GGA-PBE run on Co1 Fe1 [C2/m], +4.5% uniaxial strain along [010] finished: maximum distance from Co to its first-shell neighbors = 2.509 angstrom, average strain perpendicular to the loading direction = -1.113 %